Simulation summary

According to r2SCAN-D4//ωB97X-D3(BJ), gaseous MoI2 (name: molybdenum diiodide) (remark: not checked against measurements) has a vertical ionization energy of 7.96 eV, an adiabatic ionization energy of 7.99 eV and an adiabatic electron affinity of 2.79 eV.

At the B2GP-PLYP-D3(BJ)//ωB97X-D3(BJ) level, gaseous AlCl(SH) (name: chloro(sulfanyl)aluminium) (remark: not checked against measurements) shows a vertical ionization energy of 8.33 eV, an adiabatic ionization energy of 7.45 eV, a vertical electron affinity of 1.58 eV, an adiabatic electron affinity of 2.06 eV and an anion vertical detachment energy of 2.46 eV.